| crystal | case | functional | remark | ⁹³Nb NQCC [MHz] |
|---|---|---|---|---|
| cubic diamond (carbon) | Nb_C, charge 0, spin 1/2, about D2d symmetry, nucleus: Nb with 12 C at 1.89 to 2.59 Å, part of the defect and with the most spin | PBEsol on HSE06 geometries | not checked against measurements | -58.7 |